First-principles data

When the gas-phase dissociative ionization e⁻ + CF3COF → CF3CO⁺ + F + 2 e⁻ (parent molecule: trifluoroacetyl fluoride) is calculated with PBE0-D3(BJ)//ωB97X-D3(BJ), the minimum energy thermochemically required for the reaction at 0 K is 13.74 eV.
We ran PBE0-D3(BJ)//ωB97X-D3(BJ) on the reaction SbClBr2(g) + e⁻ → SbBr2⁺(g) + Cl(g) + 2e⁻ (remark: not checked against measurements) and found that its minimum energy thermochemically required for the reaction at 0 K is 11.39 eV.
When the reaction ClO3(g) + e⁻ → ClO2⁺(g) + O(g) + 2e⁻ is calculated with B2GP-PLYP-D3(BJ)//ωB97X-D3(BJ) (remark: not checked against measurements), the minimum energy thermochemically required for the reaction at 0 K is 11.83 eV.
We ran r²SCAN-D4//ωB97X-D3(BJ) on the gas-phase dissociative ionization e⁻ + In(allyl)Me2 → In(allyl)Me + CH3⁺ + 2 e⁻ (remark: not checked against measurements) and found that its minimum energy thermochemically required for the reaction at 0 K is 12.50 eV.
When the gas-phase ion-pair formation e⁻ + α-terpinene → C10H15⁺ (SMILES C[C](C)C1=CC=C(C)CC1) + H⁻ + e⁻ (parent molecule: 1-isopropyl-4-methyl-1,3-cyclohexadiene) is calculated with B2GP-PLYP-D3(BJ)//ωB97X-D3(BJ) (remark: not checked against measurements), the minimum energy thermochemically required for the reaction at 0 K is 8.71 eV.
When the gas-phase dissociative ionization e⁻ + C2H5Cl → CH2ClCH2⁺ (rearranged) + H + 2 e⁻ (parent molecule: chloroethane) is calculated with B2GP-PLYP-D3(BJ)//ωB97X-D3(BJ) (remark: this method's mean absolute error is over its lab check's limit), the minimum energy thermochemically required for the reaction at 0 K is 11.84 eV.
We ran B2GP-PLYP-D3(BJ)//ωB97X-D3(BJ) on the gas-phase ion-pair formation e⁻ + InMe2(NCO) → InMe(NCO)⁺ + CH3⁻ + e⁻ (remark: not checked against measurements) and found that its minimum energy thermochemically required for the reaction at 0 K is 9.61 eV.
We ran CCSD(T)//ωB97X-D3(BJ) on the reaction B(NH2)2(g) + e⁻ → B(NH2)⁺(g) + NH2(g) + 2e⁻ (remark: not checked against measurements) and found that its minimum energy thermochemically required for the reaction at 0 K is 12.86 eV.
We ran CCSD(T)//ωB97X-D3(BJ) on the electron-induced heterolytic cleavage MoCl(NH2) → Mo(NH2)⁺ + Cl⁻ in the gas phase (remark: not checked against measurements) and found that its minimum energy thermochemically required for the reaction at 0 K is 7.66 eV.
We ran PBE0-D3(BJ)//ωB97X-D3(BJ) on the NCO⁺ + Al + 2e⁻ fragmentation channel of gas-phase Al(NCO) under electron ionization (remark: not checked against measurements) and found that its minimum energy thermochemically required for the reaction at 0 K is 16.91 eV.
We ran B2GP-PLYP-D3(BJ)//ωB97X-D3(BJ) on the gas-phase dissociative ionization e⁻ + TaCl4Br → TaCl3Br⁺ + Cl + 2 e⁻ (remark: not checked against measurements) and found that its minimum energy thermochemically required for the reaction at 0 K is 10.65 eV.
When the gas-phase ion-pair formation e⁻ + ZrCl2(OEt) → ZrCl2⁻ + OEt⁺ (rearranged) + e⁻ is calculated with r²SCAN-D4//ωB97X-D3(BJ) (remark: not checked against measurements), the minimum energy thermochemically required for the reaction at 0 K is 10.20 eV.